First-principles data

formula; space group; system; method; remark; result
a-GaZnO (Ga:Zn = 1:2); -; "O atom (bonded to 1 Ga and 3 Zn; 2.86 Å from the defect) at an O vacancy (charge 0; the missing O was bonded to 1 Ga and 2 Zn; nearest metals Zn at 1.6 Å, Zn at 1.6 Å, Ga at 1.6 Å, Zn at 3.3 Å and Zn at 3.4 Å)"; r²SCAN; "such values missed their lab check; a learned potential made the glass"; "quadrupole coupling C_Q of ¹⁷O -2.98 MHz; field-gradient asymmetry η 0.23"
sapphire (Al2O3); -; N_{O}–Zn_{Al}, charge 0, spin 1, about C1 symmetry, nucleus: O with 4 Al at 1.85 to 2.03 Å, 2.7 Å from the atom with the most spin; HSE06; -; "principal ¹⁷O hyperfine value (smallest in size) -1.79 MHz; principal ¹⁷O hyperfine value (middle in size) -1.84 MHz; principal ¹⁷O hyperfine value (largest in size) -13.2 MHz; core-polarization part of the isotropic ¹⁷O hyperfine coupling 2.82 MHz"
NiSi; Pnma; randomly placed F atoms on Si sites, 12.0 per 100 lattice sites, or 24% of the Si sites; PBEsol; "the lattice partly rebuilt itself on relaxing; a cell changed shape, which a film might not allow; not fully relaxed"; "shortest distance from F to the nearest F 2.37 Å; shortest distance from F to the nearest Si 1.64 Å; shortest distance from F to the nearest Ni 1.87 Å; shortest distance from Si to the nearest Si 2.43 Å; shortest distance from Si to the nearest Ni 2.15 Å; shortest distance from Ni to the nearest Ni 2.35 Å"
single Co adatom on the bare wurtzite ZnO(10-10) surface; -; -; rev-vdW-DF2; "the same calculation in r2SCAN+rVV10 missed its lab check on barriers; the search for paths was incomplete; a saddle lies slightly off the traced path; functionals disagree on its spin"; "hopping diffusion barrier in the easiest direction 0.475 eV; hopping diffusion barrier in the second easiest direction 1.656 eV"
rock salt NZr; -; Cd_{Zr} center; PBEsol; not checked against measurements; "relaxation volume 2.5 Å³; slope of the formation energy with tensile biaxial strain in the (001) plane -68 meV/%; slope of the formation energy with tensile strain under uniaxial stress along [100] -28 meV/%"
Zn on Al's site near the interface of amorphous Al2O3 on amorphous InGaZnO4; -; 0.4 Å into the amorphous Al2O3 from interface 2, at a site bonded to 4 O; HSE06; one site in one model; "net spin moment (charge state +1) 0.00 μB; length of the Zn atom's shortest bond, to O (charge state +1) 1.829 Å; intrinsic atomic orbital (IAO) charge of the Zn atom (charge state +1) 1.54 e"
bare Cu2O(111); -; reaction InMe3 → InMe2* + Me* (dissociative adsorption), simulation cell of area 1.24 nm²; RPBE//r2SCAN+rVV10; "r2SCAN+rVV10 missed its lab check on barriers; a lower path may exist; a more strongly bound state lies off this path; the gas binds more strongly elsewhere, from where a barrier would be higher; the reference surface relaxed to a lower form; the surface rearranged as it relaxed"; activation barrier (from the adsorbed state) 0.19 eV
an N vacancy near the interface of SiO2 on the polar faces of GaN; -; 5.9 Å into the GaN from interface 2, the N face, (000-1), of GaN against SiO2, total charge +1, reaction: the N vacancy + H2 → 2 H on its cations; r2SCAN + transition-state theory with a kT/h prefactor; "one path at one site in one model; the H2 is bound to the site; not checked against measurements"; "log10 of the zero-point-corrected reverse rate per second (at 125 °C) -10.4; log10 of the zero-point-corrected reverse rate per second (at 400 °C) -0.7"
clean W(110); -; "O atom (in C5H7O2; bonded to C, and to 3 W of the surface) of the adsorbed product of the step Cu(acac)2 → Cu(acac)* + acac*, adsorbed at an areal density of 0.88/nm²"; r2SCAN+rVV10; the product may have lower forms; "bond length O-C 1.45 Å; shortest bond length O-W (to the surface) 2.14 Å; longest bond length O-W (to the surface) 2.35 Å; height above the adsorbate-free surface's top heavy atom 1.5 Å"
hydroxylated bixbyite-type In2O3(111), 3.4 bridging OH/nm²; -; etch step *In + *OH + HF(g) → *In-F + H2O(g) (HF turning OH into H2O), in-plane cell area of 1.78 nm²; r2SCAN+rVV10; -; "calculated gap of the thin slab with its surface states (before the step) 1.73 eV; calculated gap of the thin slab with its surface states (after the step, with any gaseous product gone) 1.73 eV"
reaction AlH3(N(CH3)3)* → AlH3* + N(CH3)3* on Al/Cu-terminated η2-CuAl(001) (axes b < c < a); -; -; optB88-vdW//rev-vdW-DF2; this method puts whole depositions too far uphill; reaction energy (each species adsorbed separately) 0.11 eV
Si–Cl bond rupture by F⁻(aq) in the post-halogen-etch silicon model cluster Si(SiH3)3–Cl; -; microsolvated by 3 extra waters, 1 mol/L etchant, associative route; PBE0-D3(BJ)/SMD//B3LYP-D4; "this method missed its lab check; no saddle was found, so a constrained structure stands in for it"; Gibbs energy of the second transition state relative to the separated reactants (Si-Cl breaks, 25 °C) -11.7 kJ/mol
V2N; P-31m; Mg migration by the vacancy mechanism, on V's site, paired with a vacancy of V, rich limits set by the pure elements or spontaneous vacancies, ignoring other compounds; r²SCAN; "this method missed its lab check; diffusion in real samples may be far faster"; "activation energy of diffusion with equilibrium vacancies (V-rich) 5.25 eV; activation energy of diffusion with equilibrium vacancies (N-rich) 3.61 eV"
CH3O adsorbed on Ru(0001) precovered with 2.9 tmm per nm²; -; 1.02 nm² cell, tmm: trimethylenemethane; RPBE//rev-vdW-DF2; the same calculation in rev-vdW-DF2 missed its lab check on clean surfaces; "formation energy (against CH4(g), H2O(g) and H2(g)) 2.07 eV; change in adsorption energy from the clean surface (positive if weaker) 0.89 eV"
diamond-cubic Ge; -; P_{Ge}–Va_{Ge}, experimental lattice parameters, q = 0, S = 1/2, approximately Cs symmetry; PBEsol on HSE06 geometries; "probably depends on the cell's size; sensitive to the k-mesh"; "net spin on all the Ge atoms 0.99 electrons; net spin on all the P atoms 0.01 electrons"
bare Si(100), with buckled dimers (p(2×2)); -; one impact of a neutral 25 eV Ar atom, incident at 75° from the normal, on a line that passes 1.56 Å from Si at the top and 1.55 Å from Si 0.7 Å below the top, slab at 0 K, depths below the host's highest atom, negative above it; r2SCAN molecular dynamics; one trajectory, not a mean; "gain in potential energy (at 180.9 fs) 2.89 eV; gain in potential energy (at 223.4 fs) 2.35 eV"
wurtzite-phase ZnO (0001) layer between two grounded Ti (0001) contacts; -; 8 cation layers, hcp Ti electrodes strained to the film's in-plane lattice, single domain; LDA on r2SCAN+rVV10 geometries; "not checked against measurements; an electrode reconstructed; an interface reacted; carriers spilled into the film in r2SCAN+rVV10, so barriers and fields reflect a pinned band edge, not the interface"; out-of-plane electric field in the film (negative if it opposes the polarization) 2.8 MV/cm
Si3H8* → SiH3SiHSiH3* + H* on Cl-precovered Co/Si-terminated CoSi(100) (8.5 Cl/nm²); -; A = 1.17 nm²; optB88-vdW//rev-vdW-DF2; "the same calculation in rev-vdW-DF2 missed its lab check on clean surfaces' barriers; the surface itself rearranges; the layer rearranges into a higher form than its reference, and a lower one may exist; the barrier may be too low, as DFT didn't follow the whole path"; "reverse activation barrier from the separately adsorbed products 0.86 eV; energy of the transition state relative to the gas-phase reactant 1.20 eV"
amorphous oxide with a metal composition of In:Ga:Zn = 1:1:2; -; "O atom (bonded to 1 Ga and 2 Zn; 3.03 Å from the defect) at an O vacancy holding one H (charge +1; as H on metal; the missing O was bonded to 1 In, 1 Ga and 2 Zn; nearest metals Ga at 1.8 Å, Zn at 2.2 Å, In at 2.5 Å, Zn at 2.9 Å and Ga at 3.2 Å)"; r²SCAN; "such values missed their lab check; a learned potential made the glass"; "quadrupole coupling C_Q of ¹⁷O 4.37 MHz; field-gradient asymmetry η 0.47"
amorphous oxide with a metal composition of In:Ga:Zn = 2:1:1; -; "O atom (bonded to 4 In; 3.39 Å from the defect) at an O vacancy holding one H (charge +1; as H on metal; the missing O was bonded to 1 In, 2 Ga and 1 Zn; nearest metals Ga at 1.8 Å, Zn at 1.8 Å, In at 2.2 Å, Ga at 2.9 Å and In at 3.7 Å)"; r²SCAN; "such values missed their lab check; a learned potential made the glass"; "quadrupole coupling C_Q of ¹⁷O 2.91 MHz; field-gradient asymmetry η 0.71"
hexagonal N6Ta5; P6_3/mcm, #193; diffusion of interstitial W; r²SCAN; -; "Bader charge of W (in the lowest state) 1.40 e; magnetic moment of W (in the lowest state) 0 μB; relaxation volume (in the lowest state) 7.9 Å³; shortest W-N distance (in the lowest state) 2.12 Å; shortest W-Ta distance (in the lowest state) 2.66 Å"
the reaction CH3OH* → CH3* + OH* on Co/Si-terminated CoSi2(110); -; -; optB88-vdW//rev-vdW-DF2; the same calculation in rev-vdW-DF2 missed its lab check; "activation barrier from the adsorbed reactant 1.13 eV; energy of the transition state relative to the gas-phase reactant 0.42 eV"
amorphous In-Ga-Zn oxide (In:Ga:Zn = 1:2:1); -; O atom (neighbours Ga at 1.81 Å (which has 4 O), Zn at 1.98 Å (4 O), In at 2.06 Å (5 O)), defect-free, quenched sample 5, 1 eV broadening, energy scale calibrated to ZnO's measured peak; LAK with a full core hole on r2SCAN geometries; "such values missed their lab check; a learned potential made the glass"; "onset of the O K-edge absorption (where the cross-section reaches 0.25 Mb) 531.48 eV; centroid of the O K-edge absorption (over 528 to 548 eV) 538.52 eV; peak energy of the O K-edge absorption (1st of 3 peaks) 535.0 eV; peak energy of the O K-edge absorption (2nd of 3 peaks) 537.4 eV; peak energy of the O K-edge absorption (3rd of 3 peaks) 545.7 eV"
orthorhombic Hf0.5Zr0.5O2(100) slab supported on non-crystalline SiO2; -; "interstitial H (charge +1; 3.9 Å into the orthorhombic Hf0.5Zr0.5O2 from the interface; nearest its centre are H at 0.0 Å, O at 1.0 Å and O at 2.1 Å) in a stack"; PBEsol on HSE06 geometries; "atoms' shifts narrowly missed their lab check; one small model of the interface; the alloy is an ordered stand-in"; "initial-state O 1s binding-energy shift caused by the defect (one atom 1.0 Å from the defect's centre) 1.64 eV; initial-state O 1s binding-energy shift caused by the defect (one atom 2.1 Å from the defect's centre) 0.26 eV; initial-state O 1s binding-energy shift caused by the defect (one atom 2.3 Å from the defect's centre) 0.17 eV; initial-state O 1s binding-energy shift caused by the defect (one atom 2.4 Å from the defect's centre) 0.22 eV; initial-state Zr 3d binding-energy shift caused by the defect (one atom 2.5 Å from the defect's centre) 0.17 eV; initial-state O 1s binding-energy shift caused by the defect (one atom 2.5 Å from the defect's centre) 0.13 eV"
a-InZnO (In:Zn = 1:2); -; "O atom (of a hydroxyl; neighbours Zn at 2.04 Å (which has 4 O), In at 2.17 Å (6 O), In at 2.24 Å (5 O); H at 0.979 Å; 0.98 Å from the defect) at interstitial H (charge +1; as a hydroxyl; nearest metals Zn at 2.5 Å, In at 2.5 Å, In at 2.7 Å, In at 2.7 Å and In at 2.8 Å), broadening = 1 eV, energy calibrated to expt. ZnO peak"; r2SCAN with a full core hole; "not checked against measurements; a learned potential made the glass"; "peak cross-section of the O K-edge absorption (1st of 2 peaks) 1.16 Mb; peak cross-section of the O K-edge absorption (2nd of 2 peaks) 1.22 Mb"
CH3O on the mixed aluminum/ruthenium-terminated RuAl (110) surface; -; -; rev-vdW-DF2; -; "net Bader charge on the adsorbate -0.84 e; work function change on adsorption (one adsorbate per 1.01 nm²) -0.51 eV; highest harmonic wavenumber of the adsorbate 3026 cm-1"
4H-CSi; -; O_{C}–Sc_{Si}, hexagonal C site plus cubic (k) Si site, M(q = +1) = 0 μ_B, M(q = 0) = 1 μ_B; HISS; "from an extrapolated curve; such values missed their lab check"; "relaxation energy (charge 0, from the geometry of charge +1) 1.19 eV; Huang Rhys factor (charge 0, from the geometry of charge +1) 27"
bare tetragonal SrTiO3(001), SrO-ended; -; ordered monolayer of the carboxylic acid C5H10O2 (R-COOH → RCOO* + H*, R = butyl, H* on a surface anion); rev-vdW-DF2; "not checked against measurements; a small difference, which magnifies errors"; reaction energy per added molecule (on going from 3.30 to 4.95 per nm², negative if favourable) -1.7 eV
reaction Al(C2H5)3* → Al(C2H5)2* + C2H5* on Al-terminated γ-TiAl(110) precovered with 6.6 C2H5 per nm²; -; A = 1.37 nm²; rev-vdW-DF2; "this method missed its lab check on clean surfaces' barriers; the barrier may be too high, as the path starts above the reactants' lowest state; the saddle has no imaginary mode on a rigid slab; the surface itself rearranges; the layer rearranges into a higher form than its reference, and a lower one may exist; may include a further rebuilding of the surface"; energy of the transition state relative to the gas-phase reactant 2.42 eV
Ar-doped Σ17(410)[001] symmetric tilt grain boundary in fcc Cu; -; one segregated atom for every 0.79 nm² of boundary; r²SCAN; not checked against measurements; free-surface segregation energy from a substitutional site in bulk Cu (negative if bound) (solute left where the cleavage finds it) -5.48 eV
reactant complex of the gas-phase ligand exchange MoO2(acac)2 + AlCl3 → MoO2(acac)Cl + Al(acac)Cl2; -; "singlet; acac: acetylacetonate"; ωB97X-V; -; "Mo-O distance (bond that the reaction breaks) 1.94 Å; Mo-O Mayer bond order (bond that the reaction breaks) 1.16; Al-Cl distance (bond that the reaction breaks) 2.14 Å; Al-Cl Mayer bond order (bond that the reaction breaks) 1.05; Mo-Cl distance (bond that the reaction forms) 4.18 Å; Mo-Cl Mayer bond order (bond that the reaction forms) 0.00"
HiPr-amd adsorbed on Al-terminated NiAl(100); -; HiPr-amd: N,N'-diisopropylacetamidine; rev-vdW-DF2; this method missed its lab check on binding energies; "harmonic free energy of adsorption at 10 Pa (200 °C) -1.11 eV; harmonic free energy of adsorption at 10 Pa (300 °C) -0.77 eV; harmonic free energy of adsorption at 10 Pa (400 °C) -0.43 eV"